Computed values

At the DFT code (r2SCAN) level, Cu2O, doped with 10^18.5 cm⁻³ Mg, grown at 1100 °C with anion share 1 shows an acceptor level E_A of 0.145 eV.
At the VASP (PBEsol with hybrid band edges) level, GaN, doped with 10^15.2 cm⁻³ Mg, grown at 800 °C with anion share 1 and 10^0 bar of hydrogen, annealed at 800 °C (remark: hydrogen from H2 or its compound with the anion, whichever gives it the lower chemical potential) shows an acceptor level E_A of 0.529 eV.